Calculated properties

DFT-r2SCAN predicts that the (010) surface of Na2CN2 (C2/m) has a surface energy of 0.35 J/m2.

r2SCAN+rVV10 predicts that ZrAu2AsP (#25) has a volume of 20.2 Å³/atom.

r2SCAN+U gives LiCr2O4 (Fd-3m) a formation energy of -2.25 eV/atom.

DFT-PBEsol predicts that L21 Co2TiAl has a net magnetic moment of 0.24 μB/atom. As measured, Co2TiAl (Fm-3m) has a saturation moment per atom of 0.177 μB (at 4.2 or 5 K).

DFT-r2SCAN predicts that Li7Mn4Te8 (#156) has a bulk modulus of 36 GPa.

r2SCAN+U predicts that SrMnWO6 (#13) has a density of 5.77 g/cm³ and an energy above competing phases of 67 meV/atom.

DFT-r2SCAN gives Mo2MnB2 (P4/mbm) a volume of 10.7 Å³/atom.

DFT-r2SCAN predicts that WCo2Pt (#225) has a bulk modulus of 256 GPa.

DFT-HSE06 gives In5As11O24 (C2) a calculated least direct gap of 4.33 eV and a calculated band gap with spin-orbit coupling of 4.26 eV.

r2SCAN+rVV10 predicts that the Mg2SiO3(OH)2 (10-10) surface (#157) has a surface energy of 1.88 J/m2.

r2SCAN+rVV10 gives Cu2NiWS5 (#164) (remark: the magnetic order is undecided) a net magnetic moment of 0.06 μB/atom.

DD-RSH-CAM with spin-orbit coupling predicts that Ca5ZnO6 (#12) has a calculated band gap of 6.55 eV.